## non-crystalline HfO$_{2}$ on top of a single MoS$_{2}$ monolayer, O atom (bonded to 1 H at 0.97 Å and 1 Hf at 1.93 Å with an angle of 124°; 1.4 Å into the amorphous HfO2 from the interface) in a stack
HSE06 ΔSCF on HSE06+D3(BJ) geometries results
remark: atoms' shifts narrowly missed their lab check; one small model of the interface
O 1s CLS vs. mean BE inside a-HfO$_{2}$: 0.09 eV

## clean Ru(0001) surface, tricarbonyl(2,3-dimethylbutadiene)ruthenium adsorbed on a full inhibitor layer of acetic acid (bound by AcOH → C2H3O2* + ½ H2; 7.6 per nm²), less one molecule per cell,, 1.57 nm² cell, gas at 10 Pa
transition-state theory on r²SCAN+rVV10 results
remark: not checked against measurements; with estimated vibrations
log10 of the equilibrium site occupancy (fraction of sites) by the intact molecule at 250 °C, neglecting reactions: -10.2

## gas-phase conversion of Al(CH$_{3}$)$_{3}$ to Al(CH$_{3}$O)(CH$_{3}$)$_{2}$ via protonolysis by CH$_{3}$OH with release of CH$_{4}$
PBE0-D3(BJ)//ωB97X-D3(BJ) results
molar reaction enthalpy Δ$_{r}$H at T = 298 K: -139.8 kJ/mol

## monoclinic HfO$_{2}$($\bar{1}$11) chlorinated to 2.3 terminal and 6.9 bridging Cl per square nanometre, etch step *HfCl3 + HF(g) → *HfCl3-F + H (on 1 O) (HF splitting its H-F bond), 1.31 nm² cell
transition-state theory on rev-vdW-DF2//r²SCAN+rVV10 results
remark: not checked against measurements; includes the strain of a crowded layer
log10 of the pseudo-first-order rate constant in s⁻¹ per free site, from the gas at 1 Torr and 25 °C: -9.9
log10 of the pseudo-first-order rate constant in s⁻¹ per free site, from the gas at 1 Torr and 250 °C: -4.8
log10 of the pseudo-first-order rate constant in s⁻¹ per free site, from the gas at 1 Torr and 600 °C: -1.9
common logarithm of the elementary-step rate constant in s⁻¹ at 25 °C, referenced to the adsorbed state: -5.1
common logarithm of the elementary-step rate constant in s⁻¹ at 250 °C, referenced to the adsorbed state: 2.1
common logarithm of the elementary-step rate constant in s⁻¹ at 600 °C, referenced to the adsorbed state: 5.8

## silicon (space group Fd$\bar{3}$m), ordered alloy with Se on 1 of 16 Si sites, neutral Si15Se cell of symmetry F-43m
r2SCAN results
lattice constant a$_{avg}$ expressed for the parent unit cell: 5.464 Å
volume change per Se atom relative to the pure host: 4.3 Å3

## clean Co(0001) surface, surface Co atom (bonded to 9 Co, and to I of the adsorbate; level with the adsorbate-free surface's top heavy atom; one of 6 alike) beside reacted SiH2I2 (split into SiH (on Co), H (on Co) and 2 × I (on Co)), coverage 1.19 per nm²
RPBE ΔSCF on r²SCAN+rVV10 geometries results
remark: its lab check passed, but had no case like this; other products may be lower; about the mean of a spin-split line
Co 2p3/2 CLS relative to the substrate component: -0.16 eV

## single Mn atom on suspended single-layer 1T-HfSe$_{2}$ with one V_Se in the top face
rev-vdW-DF2 on r²SCAN+rVV10 geometries results
remark: not checked against measurements
energy barrier for penetration through the sheet from above, measured from the landing site: 1.11 eV
penetration barrier from below, relative to the landing site: 1.40 eV

## La2InSi2 (space group Pbam), r2SCAN structure, axes c < a < b
r²SCAN + SOC + Boltzmann transport with a constant mean free path results
remark: the same calculation in r2SCAN missed its lab check; a component's sign depends on the scattering that is assumed; so anisotropic that a polycrystal's value can lie far from the mean
295 K ordinary Hall coeff. (low field, B along a, − for electrons, + for holes): 2.85 ×10⁻¹⁰ m³/C
low-field ordinary Hall constant at 295 K for a field applied along the b direction (positive if hole-like): 2.17 ×10⁻¹⁰ m³/C
normal Hall coefficient at 295 K in a weak magnetic field parallel to c (negative for n-type conduction): 31.7 ×10⁻¹⁰ m³/C
directionally averaged low-field Hall coefficient R$_{0}$ at T = 295 K: 12.3 ×10⁻¹⁰ m³/C

## clean NiO(100), etch step HBr(g) → Br (on 1 Ni) + H (on 1 O) (HBr splitting its H-Br bond, starting over Ni and O), 1.38 nm² cell
rev-vdW-DF2//r²SCAN+rVV10 results
remark: not checked against measurements; no Hubbard U
reaction energy with the separated reactants as the zero of energy: -1.27 eV

## monoclinic zirconia, point defect Mg$_{i}$
r2SCAN results
minimum Mg–O interatomic distance in charge state +1: 1.93 Å

## single Ta atom adsorbed on the bare (001) surface of W$_{2}$N in the tetragonal β-Mo$_{2}$N structure
r²SCAN+rVV10 results
remark: this method missed its lab check on barriers; the adatom is metastable, as it's lower once it enters or rearranges the surface; it may sink or react before it hops; the slab's magnetism may be an artefact; the surface is metastable, as it has a lower form
E$_{a}$ for hopping along the fast-diffusion direction: 1.253 eV

## wurtzite Al$_{0.67}$Sc$_{0.33}$N:Zn (12.5% of cation sites) with compensating N vacancies (4.17% of N sites), stress-free, one quasi-random Al26Sc16Zn6N46 cell, single domain
PBEsol results
remark: the same calculation in r2SCAN+rVV10 missed its lab check
piezoelectric coefficient d$_{33}$: 32.9 pm/V
piezoelectric coefficient d$_{31}$: -11.5 pm/V
piezoelectric coefficient d$_{15}$: -2.8 pm/V
clamped-film piezoelectric coefficient d33,f along c: 16.31 pm/V

## Si4O5N2 on Si(001), O atom (bonded to 2 Si at 1.61 to 1.62 Å with an angle of 161°; 2.6 Å from the defect's centre; 1.2 Å into the amorphous Si4O5N2 from the interface) at interstitial O (charge 0; 0.9 Å into the Si from the interface) in a stack
PBEsol ΔSCF on HSE06 geometries results
remark: atoms' shifts narrowly missed their lab check; one small model of the interface
O 1s chemical shift relative to the same atom in the absence of the defect: 0.11 eV
initial-state O 1s binding energy shift relative to the same atom in the defect-free structure: -0.13 eV
screening part of the defect-induced O 1s core-level shift (same atom, with vs. without the defect): 0.24 eV

## ZrO$_{2}$:Al,Ge (antipolar Pbca, Al = 6.25% of cations, Ge = 3.12% of cations, compensating V_O = 1.56% of O sites), stress-free, one quasi-random Zr29Al2GeO63 cell
HSE06 on r²SCAN+rVV10 geometries results
remark: not checked against measurements
theoretical electronic band gap (counting any defect levels): 5.12 eV

## regular C-C bond with added F near the interface of SiO2 on the polar faces of 4H-SiC (model 4), 1.1 Å into the 4H-SiC from interface 1, the Si face, (0001), of 4H-SiC against SiO2
HSE06 results
remark: one site in one model; a metastable level; the passivant doesn't stay bonded at the defect; the defect moves or rebonds away from this site; this method missed its lab check
E(+1/0) − E$_{V}$ in terms of the 4H-SiC valence band edge: 1.48 eV
E(0/-1) − E$_{V}$ in terms of the 4H-SiC valence band edge: 0.88 eV

## SrOs2P2 (space group I4/mmm), r2SCAN structure
HSE06 + Boltzmann transport with a constant mean free path results
remark: not checked against measurements
[ρ(B) − ρ(0)]/ρ(0) (orbital, B ⊥ J, mean of three axes, Bλ = 100 T nm): 0.33 %
[ρ(B) − ρ(0)]/ρ(0) (orbital, B ⊥ J, mean of three axes, Bλ = 1000 T nm): 16 %
longitudinal orbital magnetoresistance Δρ/ρ at Bℓ = 100 T nm, averaged over three axes: 0.041 %
longitudinal orbital magnetoresistance Δρ/ρ at Bℓ = 1000 T nm, averaged over three axes: 1.4 %

## gaseous RuO⁺, doublet, cation of: ruthenium monoxide
ωB97X-D3(BJ) results
remark: a ground state's spin is unsure
Ru–O distance: 1.585 Å

## adsorbed Co$_{2}$(CO)$_{8}$ on clean CoSi$_{2}$(111) with a Si–Co–Si triple layer as the outermost layer, coverage 0.91 per nm², intact
rev-vdW-DF2 results
remark: not checked against measurements; at best metastable, as a reacted form is lower in r2SCAN+rVV10
E$_{ads}$ (negative for stable adsorption): -0.84 eV

## reactant-side complex (gas-phase protolysis, TiF$_{4}$ + CH$_{3}$OH → Ti(CH$_{3}$O)F$_{3}$ + HF), singlet
ωB97M-V//ωB97X-D3(BJ) results
remark: not checked against measurements
relative enthalpy ΔH at 298 K (isolated reactants taken as zero): -59.7 kJ/mol

## aqueous conversion of [W(OH)2(H2O)4]²⁺ (octahedral, triplet) to [WO(H2O)5]²⁺ (octahedral, singlet), balanced by liquid water
PBE0-D3(BJ)/SMD//B3LYP-D4 with no outer waters results
remark: not checked against measurements
Gibbs energy change under standard-state conditions at 25 °C: 5.8 kJ/mol

## gaseous ReO2F2⁻, singlet, anion of: difluorodioxorhenium
ωB97X-D3(BJ) results
zero-point vibrational energy: 0.271 eV
lowest harmonic vibrational wavenumber: 101 cm⁻¹
harmonic wavenumber of the highest-frequency mode: 1047 cm⁻¹

## amorphous ternary oxide containing indium and zinc in a mole ratio of 1 to 1, O atom (bonded to 1 In and 3 Zn; 3.25 Å from the defect) at an O vacancy holding one H (charge +1; as H on metal; the missing O was bonded to 1 In and 3 Zn; nearest metals Zn at 1.9 Å, Zn at 2.0 Å, Zn at 2.2 Å, In at 2.4 Å and Zn at 3.0 Å)
HSE06 on r²SCAN geometries results
remark: such values missed their lab check; a learned potential made the glass
¹⁷O quadrupolar coupling constant C_Q: -2.44 MHz

## gas-phase reaction Ti(OMe)4 + HF → TiF(OMe)3 + MeOH
transition-state theory on r²SCAN-D4//PBE0-D3(BJ) results
remark: not checked against measurements; the reactants first form a complex; the barrier from the reactants' complex may be much higher
common logarithm of the pseudo-unimolecular rate constant in s⁻¹ at 200 °C with the co-reactant at 100 Pa: 6.5
common logarithm of the pseudo-unimolecular rate constant in s⁻¹ at 300 °C with the co-reactant at 100 Pa: 5.9
common logarithm of the pseudo-unimolecular rate constant in s⁻¹ at 400 °C with the co-reactant at 100 Pa: 5.4

## magnesium interstitial in amorphous TiN, relaxed from the largest voids, mean over sites
r2SCAN results
remark: not checked against measurements; a learned potential made the glass
dissolution energy relative to bulk Mg: 0.14 eV

## amorphous ternary oxide containing gallium and zinc in a mole ratio of 2 to 1, O atom (bonded to 2 Ga and 1 Zn; 3.62 Å from the defect) at interstitial H (charge -1; as H on metal; nearest metals Ga at 1.6 Å, Ga at 1.9 Å, Ga at 2.6 Å, Zn at 2.7 Å and Zn at 3.2 Å)
HSE06 on r²SCAN geometries results
remark: such values missed their lab check; a learned potential made the glass; usually not the lowest form at this charge
¹⁷O quadrupolar coupling constant C_Q: 6.12 MHz

## hydrogenated amorphous silicon carbide (SiC:H) with 42% H (modelled as Si40C44H60), reaction Si-H + H2O → Si-OH + H2 of one molecule with one Si-H bond, at one 1.49 Å bond picked for a low product, with the attacked Si bonded to 1 H and 3 C, and the leaving H to 1 Si
PBE0-D3(BJ) on r²SCAN+rVV10 geometries results
remark: not checked against measurements; the glass is a bond-switching model
relative energy ΔE of the reactant complex (free gas + empty glass = 0): -0.37 eV

## SiO$_{2}$(101) surface (α-cristobalite) bearing 4.9 OH/nm² as single silanols, reaction O-BCl2* + NH3 → O-BCl(NH2)* + HCl (co-reactant's ligand exchange; following O-H* + BCl3 → O-BCl2* + HCl; the grafted B is bonded to one O of the surface), 1.63 nm² cell
rev-vdW-DF2//r²SCAN+rVV10 results
remark: r2SCAN+rVV10 missed its lab check on barriers
barrier height referenced to the adsorbed state: 0.95 eV
ΔE‡ measured from the infinitely separated reactants: -0.52 eV

## 4H-SiC (space group P63mc), Cl on C's site, 4H polytype, hexagonal (h) C site, charge +3, no free-carrier scattering, 1e20 defects/cm³
HSE06 (partly with r²SCAN force constants) + T-matrix and Boltzmann transport results
remark: the same calculation in r2SCAN missed its lab check on dopants that give free carriers; the defect's scattering is probably a little low; from a small supercell, whose images affect the defect strongly
⟨τ$_{ph}$-def⁻¹⟩ at 2 THz (IFC perturbation only): 0.14 ns⁻¹
⟨τ$_{ph}$-def⁻¹⟩ at 3 THz (IFC perturbation only): 0.74 ns⁻¹
⟨τ$_{ph}$-def⁻¹⟩ at 4 THz (IFC perturbation only): 2.6 ns⁻¹
⟨τ$_{ph}$-def⁻¹⟩ at 6 THz (IFC perturbation only): 26 ns⁻¹
⟨τ$_{ph}$-def⁻¹⟩ at 8 THz (IFC perturbation only): 160 ns⁻¹
⟨τ$_{ph}$-def⁻¹⟩ at 12 THz (IFC perturbation only): 92 ns⁻¹

## the reaction SiF2N(CH3)2* → SiFN(CH3)2* + F* on Si-terminated TaSi2(10-12)
rev-vdW-DF2 results
Si–F distance in the transition state, breaking bond: 2.48 Å
ν‡ (magnitude of the imaginary frequency, fixed slab): 62 cm⁻¹
net adsorbate charge at the transition state from Bader analysis: -1.10 e
zero-point energy correction to the forward activation energy: -0.04 eV

## zirconium disilicide (space group Cmcm), point defect Ti$_{Si}$, the 4c Si site whose nearest neighbor is Si at 2.60 Å
r2SCAN results
remark: it's magnetic in only some functionals
ΔV$_{rel}$, 216-site supercell: 6.5 Å3
nearest defect atom–Si distance: 2.65 Å
displacement of the Ti defect atom from its site center: 0.19 Å
Bader charge on the Ti point-defect atom: 1.05 e
Ti defect site moment along the supercell's total magnetic moment: 0.99 μB

## isolated Cd⁰–Hg⁰ atom pair, lowest electronic state found, classical scattering by the repulsive part of the potential, by centre-of-mass energy
scalar-relativistic Hartree-Fock results
remark: not checked against measurements
transport cross section at 100 eV: 5.92 Å²
transport cross section at 300 eV: 3.83 Å²
transport cross section at 1000 eV: 2.19 Å²
transport cross section at 3000 eV: 1.23 Å²

## magnesium oxide, interstitial phosphorus (P$_{i}$) diffusion, path: the lowest for long-range travel, charge +3
HSE06 results
remark: a rival form or path lies close; not checked against measurements
ΔP$_{min}$, lowest principal value of the transition-state elastic dipole tensor less the orientational average of the ground-state one (P > 0 for expansion): -5.5 eV
intermediate principal value of the saddle-point elastic dipole tensor relative to the orientation-averaged ground state (positive = expansive): 2.5 eV
maximum eigenvalue of the elastic dipole difference P$_{saddle}$ − ⟨P$_{gs}$⟩, with ⟨ ⟩ the average over orientations (positive = expansive): 15.4 eV